orthorhombic TiSn$_2$ (#70), neutral tin-site vacancy (VSn) (4-fold site), Ti-rich environment, 36 atoms per supercell
functional: r²SCAN
defect formation energy: 1.59 eV

trigonal NbFe$_8$Al$_3$ (#156), neutral iron-site vacancy (VFe) (site 4 of 4), 36-atom simulation cell, with respect to the elemental phases
functional: MS-B86bl
remark: doubtful: it includes the strain energy of another functional's geometry
defect formation energy: 1.88 eV

monoclinic V$_2$W$_3$N$_5$ (#8), neutral nitrogen-site vacancy ($\mathrm{v_{N}}$) (site 4 of 5), 30-atom simulation cell, with respect to the elemental phases
functional: r²SCAN
defect formation energy: 1.09 eV

trigonal Sc$_3$In$_3$Al$_2$N$_8$ (#156), neutral native aluminum interstitial ($\mathrm{Al_{i}}$), 32-atom simulation cell, with respect to the elemental phases
functional: HSE
remark: doubtful: it includes the strain energy of another functional's geometry
defect formation energy: 4.72 eV

rhombohedral CaBi$_2$ZrO$_6$ (#146), neutral bismuth-site vacancy (VBi) (site 1 of 2), 30-atom simulation cell, with respect to the elemental phases
functional: SevenNet-0+D3(BJ) (machine-learned potential)
defect formation energy: 4.74 eV

monoclinic In$_3$GaS$_4$Te$_2$ (#8), neutral tellurium antisite on the sulfur site (TeS) (site 2 of 4), 30-atom simulation cell, with respect to the elemental phases
functional: r²SCAN
defect formation energy: 0.60 eV

monoclinic NaAlSe$_2$ (#12), neutral selenium-site vacancy (VSe) (4-fold site), 32-atom simulation cell, with respect to the elemental phases
functional: GGA-PBEsol
defect formation energy: 3.01 eV

tetragonal Mg$_2$FeO$_4$ (#141), neutral oxygen-site vacancy (VO), 28-atom simulation cell, with respect to the elemental phases
functional: LDA
remark: doubtful: it includes the strain energy of another functional's geometry
defect formation energy: 2.78 eV

orthorhombic V$_{13}$Pd$_3$ (#38), neutral vanadium-site vacancy ($\mathrm{v_{V}}$) (site 3 of 7), Pd-rich environment, 32 atoms per supercell
functional: HSE
remark: doubtful: it includes the strain energy of another functional's geometry
defect formation energy: 3.06 eV

rhombohedral Cd$_7$S$_2$Te$_5$ (#160), neutral cadmium-site vacancy (VCd) (site 3 of 7), 42-atom simulation cell, with respect to the elemental phases
functional: r2SCAN+D3(BJ)-ATM
remark: doubtful: it includes the strain energy of another functional's geometry
defect formation energy: 2.81 eV

orthorhombic Ta$_5$W$_6$Mo (#71), neutral tantalum antisite on the tungsten site (TaW) (next to 1 Mo and 7 Ta), 24-atom simulation cell, with respect to the elemental phases
functional: rev-vdW-DF2
remark: doubtful: it includes the strain energy of another functional's geometry
defect formation energy: 0.21 eV

tetragonal Ca$_2$Pt$_3$AuGe$_4$ (#115), neutral native gold interstitial ($\mathrm{Au_{i}}$), 30-atom simulation cell, with respect to the elemental phases
functional: r²SCAN
defect formation energy: 1.77 eV

cubic Y$_2$PdGa (#225), neutral palladium antisite on the yttrium site (PdY), 32-atom simulation cell, with respect to the elemental phases
functional: GGA-PBEsol
defect formation energy: 0.74 eV

tetragonal TiMo$_8$ (#139), neutral hydrogen at an interstitial site ($\mathrm{H_{i}}$), Ti-rich environment, 27 atoms per supercell
functional: r²SCAN
defect formation energy: 0.02 eV

monoclinic Ca$_2$Cu$_7$Al$_3$ (#10), neutral aluminum antisite on the copper site (AlCu) (site 1 of 5), 24-atom simulation cell, with respect to the elemental phases
functional: LDA
remark: doubtful: it includes the strain energy of another functional's geometry
defect formation energy: -0.54 eV

tetragonal Ba$_4$Sc$_3$O$_{10}$ (#139), neutral oxygen-site vacancy (VO) (site 2 of 4), 34-atom simulation cell, with respect to the elemental phases
functional: GGA-PBEsol
defect formation energy: -0.19 eV